First-principles data

- α-cristobalite SiO2(101) with 4.9 single silanols per nm², band of the bend of OH bonded to Si (mixed with the Si-O stretch of OH bonded to Si; 2 modes per cell) at the reacting site before the step O-HfBr3* + NH3 → O-HfBr2(NH2)* + HBr (earlier: HfBr4 binds at O-H and loses Br as HBr), 1.6 nm² cell: PBEsol (remark: not checked against measurements; rough, from few k-points) IR intensity per cell summed over both in-plane directions 210 km/mol
- clean Si(001)-2×1, band of the rock of SiH2 bonded to C and Ge (mixed with the rock of CH3 bonded to Si; one mode per cell) at the reacting site after the step SiH3CH3(g) → SiH2CH3* + H* (at neighbouring atoms of two dimers in one row (bare Ge and bare Ge)), 2.4 nm² cell: r²SCAN+rVV10 (remark: not checked against measurements; the product may have lower forms) out-of-plane IR intensity per cell 0.0 km/mol
- (0001) face of beta-Si3N4 carrying 6.0 NH2 sites and 6.0 NH sites per nm², band of the rock of NH2 bonded to Hf (one mode per cell) at the reacting site after the step N-HfCl2(NH2)* + NH3 → N-HfCl(NH2)2* + HCl (earlier: HfCl4 binds at N-H and loses Cl as HCl, then NH3 replaces the grafted group's Cl with NH2, releasing HCl), 1.5 nm² cell: PBEsol (remark: not checked against measurements; the product may have lower forms; less sure, as it couples to atoms that were held; rough, from few k-points) IR intensity per cell summed over both in-plane directions 110 km/mol